Formula	Theory	Work of separation [J/m^2]	Closest atomic contact across the interface [angstrom]	Interface dipole potential step ΔV [eV]
Fd-3m MgRh2O4(100) on Pnma SrHfO3(010)	r²SCAN+rVV10	2.13	1.95	0.02